First-principles data

Crystal & Space group & Case & Theory & Result \\
\hline
CdI2-type hafnium(IV) selenide & - & temperature: 300, carriers: electrons, doping: 19 & r2SCAN meta-GGA & thermoelectric power factor (PF) anisotropy ratio, best/worst axis, with electron doping optimised for the best axis (AMSET, T = 300 K) 20.4; zT_max (n-type, 300 K, assumed κ_lat) 0.66; conduction-band deformation potential 2.8 eV; high-frequency dielectric constant used as input to AMSET 9.2 \\
stibnite-type BiSbSe3 & - & temperature: 300, carriers: electrons, doping: 19 & r2SCAN meta-GGA & thermoelectric power factor (PF) anisotropy ratio, best/worst axis, with electron doping optimised for the best axis (AMSET, T = 300 K) 1.1; zT_max (n-type, 300 K, assumed κ_lat) 0.33; conduction-band deformation potential 2.0 eV; high-frequency dielectric constant used as input to AMSET 15.1 \\
tetragonal InZn2AgTe4 & No. 82 & temperature: 300, carriers: electrons, doping: 19 & r2SCAN meta-GGA & thermoelectric power factor (PF) anisotropy ratio, best/worst axis, with electron doping optimised for the best axis (AMSET, T = 300 K) 1.1; zT_max (n-type, 300 K, assumed κ_lat) 0.18; conduction-band deformation potential 5.4 eV; high-frequency dielectric constant used as input to AMSET 8.8; static dielectric constant εs (AMSET input) 11.5; ħω_po 22 meV \\
orthorhombic PtGeSe & No. 29 & temperature: 300, carriers: electrons, doping: 19 & r2SCAN meta-GGA & thermoelectric power factor (PF) anisotropy ratio, best/worst axis, with electron doping optimised for the best axis (AMSET, T = 300 K) 1.5; conduction-band deformation potential 5.3 eV; high-frequency dielectric constant used as input to AMSET 18.8 \\
CsScP2S7 & C2 & temperature: 300, carriers: electrons, doping: 19 & r2SCAN meta-GGA & thermoelectric power factor (PF) anisotropy ratio, best/worst axis, with electron doping optimised for the best axis (AMSET, T = 300 K) 41.2; zT_max (n-type, 300 K, assumed κ_lat) 0.18; conduction-band deformation potential 1.0 eV; high-frequency dielectric constant used as input to AMSET 4.3; static dielectric constant εs (AMSET input) 8.6 \\
ZnTiN2 & Pna21 & temperature: 300, carriers: electrons, doping: 19 & r2SCAN meta-GGA & thermoelectric power factor (PF) anisotropy ratio, best/worst axis, with electron doping optimised for the best axis (AMSET, T = 300 K) 1.7; zT_max (n-type, 300 K, assumed κ_lat) 0.32; conduction-band deformation potential 0.3 eV; high-frequency dielectric constant used as input to AMSET 7.2; static dielectric constant εs (AMSET input) 14.7 \\
LiSiB & F-43m & temperature: 300, carriers: electrons, doping: 19 & r2SCAN meta-GGA & thermoelectric power factor (PF) anisotropy ratio, best/worst axis, with electron doping optimised for the best axis (AMSET, T = 300 K) 1.0; zT_max (n-type, 300 K, assumed κ_lat) 0.90; conduction-band deformation potential 3.3 eV; high-frequency dielectric constant used as input to AMSET 10.7; static dielectric constant εs (AMSET input) 13.2; ħω_po 87 meV \\